Formula, Symmetry, Case, Method, Remark, Result, experiment
AgMo, Cmmm, -, PET-OMat-S (machine-learned potential), doubtful: it relaxed to a cell whose proportions differ from the given one's by over 8%, shear modulus (Hill average) 44.66 GPa; Young's modulus (Hill average) 122.7 GPa; Poisson's ratio (Hill average) 0.374; longitudinal speed of sound in a polycrystal 4.633 km/s; transverse speed of sound in a polycrystal 2.078 km/s; elastic Debye temperature 274.9 K, -
Be12Co, I4/mmm, -0.5% biaxial strain in the (001) plane, WC, -, "density of states within about 0.4 eV of the Fermi level 0.164 states/eV per atom; energy relative to the unstrained cell 0.510 meV/atom; mean in-plane stress, positive in tension -2.138 GPa", -
Hg2PCl, R3m, -, MACE-MPA-0 (machine-learned potential), -, energy of formation -0.2 eV/atom, -
Ir2LiNaO4, P2/m, (010) in-plane biaxial strain of +2.4%, PBE, -, lattice constant a 5.316 Å; lattice constant b 3.177 Å; lattice constant c 5.721 Å; density 8.811 g/cm³; mean distance to the nearest neighbour 2.169 Å; shortest distance from Ir to its first shell of neighbours 2.086 Å, -
Mo3WS8, Pmm2, -, PBE+D3(BJ), -, hole mass (harmonic mean over directions) 0.694 m_e, -
Zn4S3Se, Pm, -, B3LYP, -, calculated smallest direct gap 3.251 eV, -
WV8Ta3, R3m, (0001) in-plane biaxial strain of -2.4%, PET-OMat-S (machine-learned potential), -, "energy relative to the unstrained cell 14.44 meV/atom; mean in-plane stress, positive in tension -7.002 GPa", -
BeZnSe2, P3m1, +3% shear strain between [1-100] and [0001], PET-OMat-S (machine-learned potential), without LO-TO splitting, top optical phonon 494 cm-1, -
half-Heusler NiScSb, -, -, PBE, -, volume 19 Å³/atom, -
AlPtCoTi, Pmmm, -, PBE, -, calculated band gap 0.0 eV, -
Pd (palladium), Fm-3m, -, PBE, -, lattice constant a 3.943 Å; density 11.53 g/cm³; mean distance to the nearest neighbour 2.788 Å, "a = 3.89 Å (fcc, 298 K), density 12 g/cm³ (at STP)"
SnGeS2Se2, -, isolated sheet, PBEsol, -, electron affinity 5.6 eV, -
BiLiBr4, -, isolated sheet, PBE, -, hole mass (harmonic mean over directions) 1.200 m_e, -
RuGe2, Fm-3m, lattice parameters set to RuCu2 values, PBE, doubtful, mean Fermi velocity 5.023 10⁵ m/s, -
Sn2W, P6_222, -, PET-OMat-S (machine-learned potential), -, volume 20 Å³/atom, -
Hg8S7Se, P3m1, -, SevenNet-l3i5 (machine-learned potential), -, volume 28 Å³/atom, -